formula  case  method  remark  result
AlMe2Cl adsorbed on α-cristobalite SiO2(101) with 4.9 Si-H per nm²  coverage 0.61 per nm², intact  RPA@PBEsol//r2SCAN+rVV10  not checked against measurements; counts from the monomer, though the vapour can be largely dimers  adsorption energy (negative if bound) -0.51 eV
PH3 adsorbed on bare Si(100), with buckled dimers (p(2×2))  coverage 0.85 per nm², intact  HSE06-D3//r2SCAN+rVV10  the same calculation in r2SCAN+rVV10 missed its lab check  adsorption energy (negative if bound) -1.41 eV
ZnMe2 adsorbed on β-Si3N4(0001) with 6.0 NH2 and 6.0 NH per nm²  coverage 0.67 × 10¹⁴ cm⁻², molecular state  HSE06-D3//r2SCAN+rVV10  not checked against measurements  adsorption energy (negative if bound) -0.64 eV
SiCl4 on a fluorinated monoclinic ZrO2(001) slab with 7.5 F in bridging sites per nm²  coverage 0.93 × 10¹⁴ cm⁻², molecular state  RPBE-D3//r2SCAN+rVV10  not checked against measurements; at best metastable, as a reacted form is lower in r2SCAN+rVV10  adsorption energy (negative if bound) -0.40 eV
SiCl2/H/Si0.5Ge0.5(100)-(2×1) with 1 ML H, i.e. one H per surface dimer atom  coverage 0.82 × 10¹⁴ cm⁻², molecular state  r2SCAN+rVV10  not checked against measurements; one random arrangement of the alloy; at best metastable, as a reacted form is lower in r2SCAN+rVV10  adsorption energy (negative if bound) -0.70 eV
C2H4(ads) on (Al,Ni)-terminated NiAl(110) with Al(CH3)(ads) already present at 6.4 nm⁻²  supercell area of 0.94 nm²  rev-vdW-DF2  this method missed its lab check on clean surfaces  adsorption energy E_ads (negative = bound) -0.14 eV
atomic S adsorbed on hydroxylated anatase TiO2(001), with 4.7 terminal OH per nm²  adsorbate density 0.78 nm^-2  RPBE-D3//r2SCAN+rVV10  not checked against measurements; the real surface's reconstruction is left out  adsorption energy (negative if bound) -1.38 eV
MgCp2 adsorbed on fluorinated monoclinic HfO2(-111), with 18.3 F per nm²  coverage 0.76 per nm², intact  ωB97M-V//r2SCAN+rVV10  not checked against measurements; partly dissociated, with a bond stretched by over 18%; the surface is metastable, as it has a lower form; a bond of the surface opens  adsorption energy (negative if bound) -1.10 eV
ZnMe2 adsorbed on amorphous Al2O3 with 7.2 OH per nm²  coverage 0.90 × 10¹⁴ cm⁻², molecular state  ωB97M-V//r2SCAN+rVV10  not checked against measurements; one small patch, and a learned potential made the glass; the surface is metastable, as it has a lower form  adsorption energy (negative if bound) -0.91 eV
AlMe2(OiPr) adsorbed on TiN(111), with a full layer of O in the places of the next N, and H on one O in three  coverage 1.08 × 10¹⁴ cm⁻², molecular state  r2SCAN+rVV10  not checked against measurements; an idealized termination; counts from the monomer, though the vapour can be largely dimers; at best metastable, as a reacted form is lower in r2SCAN+rVV10  adsorption energy (negative if bound) -0.71 eV
MeOH adsorbed on a free sheet of graphene  coverage 0.77 × 10¹⁴ cm⁻², molecular state  r2SCAN+rVV10  -  adsorption energy (negative if bound) -0.22 eV
MoOCl4 on NH/Mo(110) at a precoverage of 5.3 NH/nm²  supercell area of 1.12 nm²  rev-vdW-DF2  this method missed its lab check on clean surfaces; the layer rearranges into a higher form than its reference, and a lower one may exist; a pose with a barely broken bond is lower; an adsorbed state may be short-lived; it may split as it lands  adsorption energy E_ads (negative = bound) -5.74 eV; ΔE_ads relative to the clean surface (positive = weaker adsorption) 0.34 eV
SiH3(NMe2) adsorbed on a free monolayer of WS2  coverage 0.72 × 10¹⁴ cm⁻², molecular state  HSE06-D3//r2SCAN+rVV10  not checked against measurements  adsorption energy (negative if bound) -0.66 eV
cyclo[CH2CH2CH2CHCH]* on Si-terminated Mo3Si(110)  -  r2SCAN+rVV10//rev-vdW-DF2  the same calculation in rev-vdW-DF2 missed its lab check  adsorption energy E_ads (negative = bound) -0.91 eV; formation energy w.r.t. CH4(g) + H2(g) 4.51 eV
atomic N adsorbed on fluorinated rutile SnO2(110), with 4.7 terminal F and 4.7 bridging F per nm²  adsorbate density 0.78 nm^-2  ωB97M-V//r2SCAN+rVV10  not checked against measurements; depends on the slab's thickness; at best metastable, as a reacted form is lower in r2SCAN+rVV10  adsorption energy (negative if bound) -0.09 eV; E_ads (vs. ½ N2) 4.92 eV
SiH3Cl adsorbate on Ir(111)  -  rev-vdW-DF2  this method missed its lab check; some starts fell apart, so it may be short-lived  adsorption energy E_ads (negative = bound) -0.44 eV; ΔE_form with SiH4, HCl and H2 gases as the energy reference -1.19 eV
SiF3N(CH3)2 adsorbed on Si-terminated tetragonal MoSi2(112)  -  optB88-vdW//rev-vdW-DF2  the same calculation in rev-vdW-DF2 missed its lab check  adsorption energy E_ads (negative = bound) -0.89 eV; formation energy with gas-phase CH4, NH3, SiH4, HF and H2 molecules as reference -3.67 eV
NH3 adsorbed on Al/Sc-terminated Al3Sc(111)  -  rev-vdW-DF2  this method missed its lab check  adsorption energy E_ads (negative = bound) -1.03 eV
AlMe adsorbed on bare Cu(111)  coverage 1.14 × 10¹⁴ cm⁻², molecular state  rev-vdW-DF2  the same calculation in r2SCAN+rVV10 missed its lab check  adsorption energy (negative if bound) -2.82 eV
HCOOH adsorbed on AlN(0001), with NH2 on three in four of the top Al atoms and NH3 on the rest  coverage 1.00 per nm², intact  HSE06-D3//r2SCAN+rVV10  not checked against measurements; the slab has an unscreened polarization field; at best metastable, as a reacted form is lower in r2SCAN+rVV10  adsorption energy (negative if bound) -0.60 eV
HCl adsorbed on Si-terminated TiSi(210) (axes b < c < a)  -  optB88-vdW//rev-vdW-DF2  the same calculation in rev-vdW-DF2 missed its lab check  adsorption energy E_ads (negative = bound) -0.49 eV
CH3 on CH3-precovered Ru(0001) (precoverage 6.9 nm⁻²)  supercell area of 1.02 nm²  RPBE//rev-vdW-DF2  the same calculation in rev-vdW-DF2 missed its lab check on clean surfaces  adsorption energy E_ads (negative = bound) -1.30 eV; ΔE_ads relative to the clean surface (positive = weaker adsorption) 0.49 eV
O3 on mono-H-terminated Ge(100)-(2×1), both dimer atoms carrying one H each  coverage 0.78 × 10¹⁴ cm⁻², molecular state  r2SCAN+rVV10  not checked against measurements; at best metastable, as a reacted form is lower in r2SCAN+rVV10; a bond of the surface opens  adsorption energy (negative if bound) -2.09 eV
Co(CO)3(NO) adsorbed on a bare RuAl(110) slab  coverage 1.00 × 10¹⁴ cm⁻², molecular state  r2SCAN+rVV10  this method missed its lab check; at best metastable, as a reacted form is lower in r2SCAN+rVV10  adsorption energy (negative if bound) -4.09 eV
AlMe3 adsorbed on a free monolayer of MoS2, with one top S in 16 missing  coverage 0.72 × 10¹⁴ cm⁻², molecular state  RPA+rSE@PBEsol//r2SCAN+rVV10  not checked against measurements; counts from the monomer, though the vapour can be largely dimers  adsorption energy (negative if bound) -0.66 eV
adsorbed I2 on the Si-terminated (011) surface of MnP-type RhSi (axis convention b < a < c)  -  rev-vdW-DF2  this method missed its lab check; some starts fell apart, so it may be short-lived  adsorption energy E_ads (negative = bound) -1.16 eV; formation energy w.r.t. HI(g) + H2(g) -1.15 eV
TiCpCl3 adsorbed on Al-terminated Al3Ti(110)  -  RPBE//rev-vdW-DF2  the same calculation in rev-vdW-DF2 missed its lab check  adsorption energy E_ads (negative = bound) -0.10 eV; formation energy ΔEf with respect to solid titanium and gaseous CH4, HCl and H2 1.99 eV
adsorbed acetic acid on the bare (111) surface of rhodium  coverage 1.01 × 10¹⁴ cm⁻², molecular state  rev-vdW-DF2  the same calculation in r2SCAN+rVV10 missed its lab check  adsorption energy (negative if bound) -0.83 eV
imidazole adsorbed on 4H-SiC(0001), with one OH on each top Si atom  coverage 1.02 × 10¹⁴ cm⁻², molecular state  r2SCAN+rVV10  not checked against measurements; an idealized termination  adsorption energy (negative if bound) -0.51 eV